According to DLPNO-CCSD(T)/CBS//B3LYP-D4 plus ωB97M-V/SMD solvation, water-induced Ge–O bond scission of GeH₃-OH in aqueous medium (associative pathway in pure water, 3 extra explicit H2O) (remark: this method missed its lab check; the change with temperature is unreliable) has a log10 of the Eyring rate constant per bond (s⁻¹) in pure water at 80 °C of -5.3 and a log10 of the Eyring rate constant per bond (s⁻¹) in pure water at 160 °C of -3.4.